Computed values

Crystal & Functional & Remark & low-frequency dielectric constant \\
\hline
amorphous B70Si16Al14 oxide & r²SCAN & a learned potential made the glass & 3.91 \\
Al0.75Si0.25O0.779N0.564 glass & r²SCAN & a learned potential made the glass & 8.36 \\